Computed values

| Crystal | System | Functional | Remark | ¹⁷O C_Q [MHz] | Quadrupolar asymmetry parameter ηQ |
|---|---|---|---|---|---|
| amorphous InGaZnO₄ quenched at 3 K/ps | O atom (bonded to 2 Ga and 1 Zn at 1.85 to 1.93 Å), defect-free, quenched sample 7 | r²SCAN | such values missed their lab check; a learned potential made the glass | 3.89 | 0.22 |